gas-phase CF3CH2OCF2CHF2 fragmenting into CHF2CF2OCHCF3 and atomic hydrogen, parent molecule: 1,1,2,2-tetrafluoroethyl 2,2,2-trifluoroethyl ether; PBE0-D3(BJ)//ωB97X-D3(BJ) (remark: not checked against measurements); D_0: 4.07 eV
Ru(0001) surface reaction H* + Al(CH3)* → CH4* + Al*; RPBE//rev-vdW-DF2; E_act vs. separately adsorbed reactants: 1.84 eV
an adatom of Ti on free-standing monolayer 2H-MoS2; r2SCAN+rVV10 (remark: not checked against measurements); binding energy of the free neutral atom to the sheet (positive if bound): 3.07 eV
C at the Rh/TiN coincidence phase boundary with (111) planes facing each other and N-terminated TiN, 1 solute per 1.00 nm², 16:13 surface unit cell match, twist angle 13.9°, TiN strain -0.4% and -0.4%; RPBE (remark: the same calculation in r2SCAN missed its lab check; an idealized interface, with no sites tried inside the TiN); Rice-Wang change in work of separation per solute atom, solute on the Rh fracture surface (negative if embrittling): -0.53 eV
2H-MoSe2 (P63/mmc), C on Mo's site; DD-RSH-CAM; highest stable charge state: 1 e
SiO2(101) (α-cristobalite) with a surface hydroxyl density of 4.9 nm⁻² in the form of single silanols, etch step (*O)2(*S)SiF + CH3F(g) → (*O)(*S)SiF2 + *OCH3 (CH3F breaking the Si-O back bond; S in place of one of the site's O neighbours), surface area of 1.63 nm² per cell; r2SCAN+rVV10; reaction ZPE change, ΔZPE_rxn (product minus separated reactants): 0.10 eV
polar orthorhombic HfO2 (space group Pca2_1) with 9.38% of the cations replaced by Sc and 9.38% by P, at zero stress, single quasirandom Hf26Sc3P3O64 supercell without domain walls, tensor axes: 1 long axis, 3 along P (P = 0 in fluorite); LDA (remark: not checked against measurements; functionals disagree widely); piezoelectric stress coefficient e33: -0.43 C m⁻²
hexagonal SiC (P6_3mc), 4H structure, (11-20)[0001] shear strain applied, other strain components free to relax; HSE06 on r2SCAN geometries (remark: past the first instability in r2SCAN; on a coarse k-mesh that may miss the band edges); E_g at σ_max(r2SCAN): 0.15 eV
cubic Y2O3 (Ia-3), As migration by the interstitial mechanism, path: the lowest for long-range travel, charge -1; r2SCAN (remark: a rival form or path lies close; not checked against measurements); migration barrier at a hydrostatic volumetric strain of -1.5%: 1.129 eV; E_m at -2% biaxial (001) in-plane strain, most favourable orientation: 1.075 eV; E_m at +2% biaxial (001) in-plane strain, most favourable orientation: 1.003 eV; migration energy at -1% strain under uniaxial stress along [110], most favorable orientation: 1.104 eV; migration energy at +1% strain under uniaxial stress along [110], most favorable orientation: 1.102 eV
the gas-phase dissociation WHCl → WCl + H; B2GP-PLYP-D3(BJ)//ωB97X-D3(BJ) (remark: not checked against measurements); D_0: 2.97 eV
a free-standing (-201) film of 6 cation layers cut from β (C2/m) Ga2O3, indexed on a 12.2 × 3.0 × 5.8 Å cell, bare; one-shot HSE06 on r2SCAN+rVV10 orbitals and geometries (remark: this method missed its lab check; the k-mesh can miss a band edge); ionization energy from the bulk VBM averaged over both surfaces: 9.17 eV
cubic W (Im-3m), suspended 1.28 nm diameter [110]-oriented nanowire, 36 atoms per unit cell; r2SCAN (remark: this method missed its lab check on elements' work functions; magnetic here, unlike the bulk, perhaps spuriously); workfunction ϕ: 4.23 eV